Simulation summary

r²SCAN+rVV10 predicts that Ba2HBr2F in P-4m2 has an E_hull of 0.0 meV/atom, a cohesion energy of 4.36 eV atom⁻¹ and a ρ of 5.06 g/cm³.
r2SCAN gives Y2Pd3AgSi4 in P-4m2 a 4d-projected electron count per Y site in the occupied bands of 2.1, a centre of gravity of the occupied Y 4d states with respect to the Fermi energy of -2.55 eV, a 4d-projected electron count per Pd site in the occupied bands of 9.2, a centre of gravity of the occupied Pd 4d states with respect to the Fermi energy of -4.35 eV, a 4d-projected electron count per Ag site in the occupied bands of 9.7 and a centre of gravity of the occupied Ag 4d states with respect to the Fermi energy of -5.76 eV.
r²SCAN+U gives Tl3UI7 in P1 a U local moment of 2.09 μ_B.
r2SCAN predicts that Y2ScPd in P4/mmm has a volume per atom of 25.6 A^3/atom.
r2SCAN gives Sr3Ga3Ge2NbO14 in P321 a Nb-site Vzz of -5.78 ×10²¹ V/m², an EFG asymmetry (Nb) of 0.00, a size of the Nb NMR quadrupolar coupling CQ of 44.7 MHz and a Nb NQR frequency ν_NQR (highest line) of 7.46 MHz.
r²SCAN+rVV10 gives Sr5Bi3F in I4/mcm an electron effective mass in the ab plane of 0.14 m₀ and an electron effective mass along the c axis of 0.13 m₀.
r²SCAN+rVV10 shifted to the HSE06 gap gives BiGa2Se4 in P4/nnc an absorption threshold for vertical transitions at α = 1 μm⁻¹ of 2.93 eV, a calculated absorption onset relative to the band gap of 0.12 eV, an absorption threshold for vertical transitions at α = 10 μm⁻¹ of 3.03 eV, an α_dir(589 nm) of 0.00 per μm and an ideal solar conversion efficiency of a 0.5 micron thick PV cell without phonon-assisted absorption of 5.4 %.
r²SCAN + spin-orbit coupling gives RbNaIn2Br6 in R3 a spin-splitting energy ΔE (VB) of 0.00 meV, a VB spin-splitting coefficient α of 0.06 eV Å, a conduction-band spin splitting of 0.00 meV and a k-linear conduction-band spin-splitting coefficient of 0.07 eV Å.